lead selenide PbSe, 2D slab by PET-OMat-S (machine-learned potential) (remark: without LO-TO splitting) => highest phonon wavenumber at q = 0 (without LO–TO splitting) 164 cm^-1
intermetallic TiAl in P-6m2, hexagonal, -1.6% biaxial strain in the (11-20) plane by EAM (force field) (remark: without LO-TO splitting) => highest phonon wavenumber at q = 0 (without LO–TO splitting) 294 cm^-1
B2 PdAl, +1% biaxial strain in the (110) plane, other dimensions held by GGA-PBE (remark: without LO-TO splitting) => highest phonon wavenumber at q = 0 (without LO–TO splitting) 218 cm^-1
L12 HfRh3, -3.6% biaxial strain in the (001) plane, other dimensions held by GGA-PBEsol (remark: without LO-TO splitting) => highest phonon wavenumber at q = 0 (without LO–TO splitting) 253 cm^-1